Crystal & Symmetry & Functional & Result \\
\hline
MoIr2Si2 & P-3m1 & DFT-PBEsol & theoretical bandgap energy 0.00 eV \\
TaWTiC3 & R3 & PET-OMAD-S (machine-learned potential) & average volume per atom 10.6 A^3/atom \\
ordered K0.75Rb0.25F & #65 & DFT-PBEsol & min. optical phonon freq. at Γ (imag. as negative) 75.08 cm^-1; one-third of the trace of the high-frequency dielectric tensor 2.058; polarization-averaged long-wavelength refractive index 1.434 \\
Pb3ZnSeTe3 & #6 & MACE-MPA-0 (machine-learned potential) & G_H 4.51 GPa; E_Hill 12.86 GPa; ν (Hill average) 0.427; speed of sound (longitudinal, polycrystalline) 2.314 km s⁻¹; transverse elastic wave velocity in the polycrystal 0.827 km s⁻¹; Debye characteristic temperature from elastic data 84.56 K \\